DFT results

monoclinic copper diphosphide(001) slab (P2₁/c, no. 14), slab thickness = 6.9 Å | MACE-MPA-0 (machine-learned potential) | surface energy σ 0.87 J m-2
rhombohedral MoPd₄(101̄1) slab (R3̄m, no. 166), slab thickness = 4.7 Å | HSE03 (remark: doubtful: it includes the strain energy of another functional's geometry) | surface energy σ 1.63 J m-2
monoclinic BaSn₂O₃(110) slab (C2/c, no. 15), slab thickness = 5.0 Å | r²SCAN+D3(BJ) | surface energy σ 0.35 J m-2
orthorhombic ScHfAg(001) slab (Pnma, no. 62), slab thickness = 18.1 Å | DFT-HSE06 (remark: doubtful: it includes the strain energy of another functional's geometry) | surface energy σ 2.19 J m-2
hexagonal ordered SrAuP₀.₅As₀.₅(112̄0) slab (P6̄m2, no. 187), slab thickness = 11.0 Å | DFT-PBEsol | surface energy σ 0.89 J m-2
Au2Cu2Sn3Bi (P3m1), (11-20) surface, 8.6 Å film | DFT-PBEsol | surface energy σ 0.79 J m-2
orthorhombic Pd₃Ge(010) slab (Pnma, no. 62), slab thickness = 3.9 Å | DFT-HSE06 (remark: doubtful: it includes the strain energy of another functional's geometry) | surface energy σ 1.50 J m-2
orthorhombic copper germanium sulfide(100) slab (Imm2, no. 44), slab thickness = 5.6 Å | r²SCAN+SOC (remark: doubtful: it includes the strain energy of another functional's geometry) | surface energy σ 0.46 J m-2
trigonal Hf₆In₂N(0001) slab (P3̄m1, no. 164), slab thickness = 15.3 Å | r²SCAN+SOC (remark: doubtful: it includes the strain energy of another functional's geometry) | surface energy σ 1.88 J m-2
LiRuO3 (P21/m), (001) surface, 7.1 Å film | DFT-PBEsol | surface energy σ 0.87 J m-2
MoPt2Ag (P4/mmm), (110) surface, 3.9 Å film | HISS+SOC (remark: doubtful: it includes the strain energy of another functional's geometry) | surface energy σ 2.14 J m-2
monoclinic CdHg₂Se₃(010) slab (Cc, no. 9), slab thickness = 13.0 Å | HISS (remark: doubtful: it includes the strain energy of another functional's geometry) | surface energy σ 0.27 J m-2